Computed values

Zr₄PtIn₂Ga [I4/mmm, #139] was studied in r2SCAN+SOC, where its DOS within ~0.4 eV of E_F equals 0.665 states/eV per atom.
Hf₇Co₆ [R3̄m, #166] was studied in r²SCAN, where its DOS within ~0.4 eV of E_F equals 0.872 states/eV per atom.